Compound  Symmetry  Method  Remark  ΔE_mix vs. P4/mmm MoRu2Si and P4/mmm MoRh2Si [meV per atom]
MoRuRhSi  I4/mmm  r2SCAN+SOC  doubtful: the cell and its end members may not have kept one structure  -27.86